Task: estimate the HSE06 result for Bi3InO6 in R-3, No. 148.
Answer: calculated band gap Eg 3.38 eV

Q: What does HSE06 give for La7Ta8SbO8N16 in P1, No. 1?
A: The calculated band gap Eg is 2.15 eV.